DFT results

Q: What does PBEsol on HSE06 geometries give for the S_{Si}–V_{Si} pair in Si (charge -1, spin 1/2, about Cs symmetry, nucleus: Si with 4 Si at 2.36 Å, 4.09 Å from the atom with the most spin, mean of 2 alike) (remark: not a gapped ground state in this method; sensitive to the k-mesh; the isotropic part lacks core polarization)?
A: The ²⁹Si isotropic hyperfine coupling constant is -11.3 MHz and the ²⁹Si anisotropic HFCC A_aniso (A∥ = A_iso + 2A_aniso) is -0.92 MHz.

Q: What does DD-PBE0 on HSE06 geometries give for Mn on Si's site in 4H-SiC (P63mc) (4H polytype, charge -2, spin 5/2, on the hexagonal site of Si, about C3v symmetry, nucleus: Si with 4 C at 1.82 to 1.90 Å, 3.08 Å from the atom with the most spin, mean of 9 alike) (remark: the isotropic part lacks core polarization)?
A: The ²⁹Si isotropic hyperfine coupling constant is -5.93 MHz and the ²⁹Si anisotropic HFCC A_aniso (A∥ = A_iso + 2A_aniso) is -0.45 MHz.

Task: estimate the PBEsol on HSE06 geometries result for the point defect O_{i} in β-Si3N4 (#176) (charge +1, spin 1/2, about C1 symmetry, nucleus: Si with 4 N at 1.69 to 1.80 Å, 1.8 Å from the atom with the most spin, the higher in isotropic coupling's size of 2 such) (remark: the isotropic part lacks core polarization).
Answer: ²⁹Si isotropic hyperfine coupling constant 14.1 MHz and ²⁹Si anisotropic HFCC A_aniso (A∥ = A_iso + 2A_aniso) -0.08 MHz